Computed values

* Te impurity on a mixed (Ge,Si) site at the interface between C49-TiSi2(010) and Si0.5Ge0.5(001), 1.62×10¹⁴ cm⁻²: DFT (r2SCAN) (remark: a lone dopant may differ; an idealized interface; this method failed its lab check) E(Si site, bulk Si0.5Ge0.5) − E(main interface site) 2.75 eV, E(Ge site, bulk Si0.5Ge0.5) − E(main interface site) 2.78 eV, E(Si site, 6th atomic layer of Si0.5Ge0.5) − E(main interface site) 2.73 eV, energy relative to the main interface site (Si site, third atomic layer of Si0.5Ge0.5) 1.74 eV, energy on the Si site in the first atomic layer of Si0.5Ge0.5 relative to the main interface site 0.99 eV, E(X_Si, first atomic layer of C49-TiSi2) − E(X, main interface site) 0.00 eV
* P-31m InSiTe3(0001) covered by I4/mmm Ba2ZrS4(001): r2SCAN+rVV10 with HSE06 band edges valence-band edge of the film above that of the substrate 0.02 eV, conduction-band edge of the film above that of the substrate 0.51 eV
* Ru(0001)/C54-type TiSi2(111): r2SCAN+rVV10 (remark: this method failed its lab check) interfacial cleavage energy 4.37 J m-2, work of adhesion (capped at twice the metal surface energy) 4.37 J m-2, equilibrium contact angle 70 °
* Pm-3m HfRu(110) deposited on I41/amd TiO2(101): r2SCAN+rVV10 shortest film–substrate distance 1.98 Å, interface dipole Δ -0.58 eV